Computed values

A Hf atom (in Cl3HHfLaO2; bonded to O and 3 Cl, and to O of the surface) of the adsorbed product of the step La-O-H* + HfCl4 → La-O-HfCl3* + HCl (earlier: LaCp3 binds at O-H and loses Cp as CpH, then H2O replaces the grafted group's Cp with OH, releasing CpH (twice)) on α-cristobalite SiO2(101) with 4.9 single silanols per nm² (coverage 0.61 per nm²) was studied in HSE06 ΔSCF on r2SCAN+rVV10 geometries (remark: its lab check passed, but had no case like this; its calibration, in a metal, may not carry over; the product may have lower forms; less sure, as electrons probably drifted into a level that the hole pulls down; less sure for a transition metal in a compound), where its Hf 4f7/2 binding energy (referenced to the vacuum level of the adsorbate-free surface, calibrated to one measured line) equals 22.44 eV.

Within r²SCAN, the point defect Cu_{i} in Si (minimum-energy configuration at every charge state) is found to have a relaxation volume for q = +1, E_F at the VBM of 5.5 Å^3, a relaxation volume at charge +1, Fermi level at the bottom of the conduction band of 2.7 Å^3, a strain derivative of the defect formation energy, dE_f/dε, for biaxial tension in the (001) plane, q = +1, E_F at the VBM of -42 meV/% and a strain coefficient of the formation energy for uniaxial stress along [110], tension positive, charge state q = +1, E_F = VBM of -20 meV/%.

an interstitial N2 molecule in amorphous InGaZnO4 of low density (4.75 g/cm³) (at a site beside a void where it rests at charge 0 as an N2 molecule, with N bonded to no metal, and N bonded to no metal, Fermi level at the conduction band minimum, against N2 gas) was studied in HSE (remark: a learned potential made the glass; not checked against measurements; without dispersion; one site in one model), where its defect formation energy, q = 0 equals -0.04 eV.

Within rev-vdW-DF2, IrF5 on Ir(111) (remark: this method missed its lab check) is found to have a ΔE_ads (negative for stable adsorption) of -3.65 eV and a formation energy, ΔE_form, using solid Ir, HF gas and H2 gas as references of 2.67 eV.

The reaction 1/2 F2(g) → F(surface) on F-adsorbed Mo(110) (θ = 1.2 F/nm², initially adsorbate-free surface) (0.84 nm^2 surface supercell) was studied in r2SCAN+rVV10 (remark: this method missed its lab check), where its mean reaction energy between zero coverage and this coverage equals -4.30 eV.

The point defect Ca_{Al} in AlN (q = -1, defect density 1×10²⁰ cm⁻³, without phonon-carrier scattering, orientational average) was studied in r2SCAN + T-matrix and Boltzmann transport (remark: this method missed its lab check on dopants that give free carriers; the defect's scattering is probably a little low), where its κ_L reduction at 300 K equals 53 % and its defect contribution to the thermal resistivity at 300 K equals 3.3 m K/kW.

Within r²SCAN, Si_{Hf}-V_{O} in monoclinic HfO2 (minimum-energy configuration at every charge state) (remark: not checked against measurements) is found to have a relaxation volume for q = -1, E_F at the VBM of 4.3 Å^3 and a relaxation volume at charge -1, Fermi level at the bottom of the conduction band of 3.4 Å^3.

The point defect La_{Si} in α-Si3N4 (at the 6c position, 4 × N at ⟨d⟩ = 1.74 Å) was studied in HSE (remark: less sure for a partly filled d or f shell; a charge may not be stable; the carriers may be the host's own; the host's gap may be too narrow; not checked against measurements), where its (2+/3+) CTL above the VBM equals 0.16 eV and its (2+/3+) CTL below the CBM equals 5.97 eV.

Within rev-vdW-DF2, the reaction Ni(dmap)2* → Ni(CH3N(CH3)CH2C(CH3)O)(dmap)* + H* on Ni-terminated δ-Ni2Si(100) (axes b < a < c) (dmap: 1-dimethylamino-2-propoxide) (remark: this method puts whole depositions too far uphill) is found to have a ΔE_rxn (species adsorbed separately) of -0.62 eV.

Within r2SCAN+rVV10, polar o-Hf0.5Zr0.5O2 co-doped on the cation sublattice with Ga (12.5%) and Nb (12.5%) (fully relaxed, single Hf12Zr12Ga4Nb4O64 SQS) (remark: not checked against measurements) is found to have an a of 5.274 Å, a b-axis length of 4.979 Å and a lattice parameter c of 5.026 Å.

CHCHCHC(a) → CHCHC(a) + CH(a) on oxygen-precovered ruthenium (0001) at 11.8 O nm⁻² (cell cross-section 1.02 nm^2) was studied in harmonic transition-state theory on rev-vdW-DF2 (remark: this method missed its lab check on clean surfaces' barriers; the layer rearranges into a higher form than its reference, and a lower one may exist), where its base-10 logarithm of the per-site reverse rate constant in s⁻¹ at 300 °C and unit coverages equals 5.8.

the gas-phase reaction AlEt3 + H2O → AlEt2(OH) + C2H6 was studied in r2SCAN-D4//PBE0-D3(BJ) (remark: not checked against measurements; the reactants first form a complex; the barrier from the reactants' complex may be much higher), where its enthalpy of activation, ΔH‡, at T = 298 K for a single step, with separated reactants as the zero of enthalpy equals -34.8 kJ mol⁻¹.

Within harmonic transition-state theory on RPBE//rev-vdW-DF2, the reaction Cu(hfac)2* → Cu(hfac)* + hfac* on Al-terminated θ-CuAl2(001) precovered with 3.8 CH3 per nm² (1.83 nm² cell, hfac: hexafluoroacetylacetonate) (remark: the saddle has no imaginary mode on a rigid slab; the surface itself rearranges; the search may have missed a lower arrangement of the layer; may be too fast, as any rise to the separated fragments isn't counted) is found to have a log10(s_r) at 300 °C, with s_r the reactive sticking coefficient without blocking by the layer of 0.0.

Within PBE0-D3(BJ)//ωB97X-D3(BJ), gaseous Mo(NH2)2 (name: diamidomolybdenum) (remark: not checked against measurements) is found to have an ionisation energy (vertical) of 7.22 eV, an adiabatic ionization energy (AIE) of 6.82 eV, an EA_v of 0.24 eV, an AEA of 0.30 eV and an anion VDE of 0.28 eV.

The recoil ejection of N from the surface of bare HfN(100) (kick along the outward normal to the N atom, which has 5 N-Hf bonds to the surface and is outermost, 0.82 nm² cell at 0 K, one trajectory after a recoil of 9.171 eV) was studied in r2SCAN molecular dynamics, where its maximum restoring force on the N atom equals 4.43 eV/Å, its N rise at F_max equals 1.87 Å, its ejection angle from the surface normal as the N clears the surface equals 0 deg, its tangential kinetic energy of the nitrogen atom as it breaks free of the surface equals 0.00 eV, its slab kinetic energy as the N atom clears the surface equals 0.31 eV and its largest substrate-atom displacement u_max at the instant the emitted N gets clear equals 0.07 Å.